DFT results

At the r2SCAN level, hexagonal ScPt$_2$Ge (P6$_3$/mmc, no. 194) shows an interband ε2 (0.5 eV) of 44, an interband ε2 (0.75 eV) of 19, an interband ε2 (1 eV) of 8.9, an interband ε2 (1.25 eV) of 28, an interband ε2 (1.5 eV) of 24 and an interband ε2 (2 eV) of 12.

At the r2SCAN level, YCu10Zn2 (Fmmm) shows a plasma frequency of 5.34 eV, a rms Fermi velocity of 6.50 ×10⁵ m/s, a resistivity times mean free path of 12.0 ×10⁻¹⁶ Ω m², a lowest plasma frequency of 4.51 eV, a highest plasma frequency of 5.88 eV and a resistivity times mean free path along best axis of 10.2 ×10⁻¹⁶ Ω m².

At the r2SCAN level, cubic TiTaVIr (F$\bar{4}$3m, no. 216) shows a log moment slope with log volume of 3.01 and a hydrostatic bulk modulus of 213 GPa.

According to r²SCAN+rVV10, triclinic CuCdCl$_4$·4H$_2$O (P$\bar{1}$, no. 2) has an elastic constant (C11) of 44.4 GPa, an elastic constant (C12) of 19.3 GPa, an elastic constant (C13) of 27.8 GPa, an elastic constant (C22) of 37.9 GPa, an elastic constant (C23) of 19.3 GPa and an elastic constant (C33) of 53.6 GPa.

At the r2SCAN level, monoclinic LaYAu$_4$ (C2/m, no. 12) shows a volume of 22.7 Å³ per atom.

According to r2SCAN, V2MnGe (Ama2) has a mean Bader charge (V) of 0.62 e, a mean Bader charge (Mn) of -0.06 e and a mean Bader charge (Ge) of -1.18 e.

According to r2SCAN, kyawthuite (BiSbO4) (C2/c) has a mean Bader charge (Bi) of 2.06 e, a mean Bader charge (Sb) of 3.02 e and a mean Bader charge (O) of -1.27 e.

At the r2SCAN level, hexagonal YAu$_2$Al (P6$_3$/mmc, no. 194) shows a reflectance (450 nm) of 44 %, a reflectance (550 nm) of 45 %, a reflectance (633 nm) of 46 % and a reflectance (650 nm) of 46 %.